First-principles data

Calculations on Co4ZrTaSi4 (Cmmm) with r2SCAN meta-GGA yield a Ta–neighbour distance averaged over the 16 closest atoms of 2.924 Å.